First-principles data

Crystal  Space group  Method  Remark  Effective mass of electrons [m_0]
tetragonal ordered In0.4Al0.6Sb  I-4m2  MGGAC  doubtful  0.30